DFT results

[DFT (PBEsol)] orthorhombic Mg2BaSeS2 [Immm, no. 71], +3% uniaxial strain along [001]: volume = 24 A^3/atom
[DFT-LDA] monoclinic AlBr2 [C2/m, no. 12], on the lattice of GaBr2 (remark: doubtful: it relaxed to a cell whose proportions differ from the given one's by over 8%): calculated minimum direct band gap = 3.223 eV
[DFT (r2SCAN)] orthorhombic BiAu2Cs4Sb [Amm2, no. 38]: direction-averaged hole mass m_h (harmonic mean) = 1.311 m₀
[hybrid DFT (HSE06)] tetragonal Al2SiS [I-42d, no. 122]: calculated band gap E_g = 1.8 eV
[DFT (r2SCAN)] monoclinic SnCaBa2Te4 [P2/m, no. 10] (remark: doubtful): direction-averaged hole mass m_h (harmonic mean) = 0.636 m₀
[hybrid DFT (HSE06)] B3 beryllium sulphide, -1% uniaxial strain along [001]: calculated band gap E_g = 4.0 eV [experiment: unstrained BeS (F-43m): band gap 5.5 eV]
[DFT (r2SCAN)] tetragonal NiPtY2 [P4/mmm, no. 123]: near-Fermi-level density of states (DOS, window half-width ≈ 0.2 eV) = 0.609 states/eV per atom, direction-averaged Drude plasma frequency = 6.318 eV, free-carrier plasma energy in the ab plane = 6.363 eV, intraband plasma frequency ω_p (E ∥ c) = 6.228 eV, ρ × λ (directional average) = 8.987 10⁻¹⁶ Ω m², basal-plane ρλ = 8.814 10⁻¹⁶ Ω m²
[DFT (r2SCAN)] tetragonal AgV [P4/nmm, no. 129], at 16 GPa: volume = 14 A^3/atom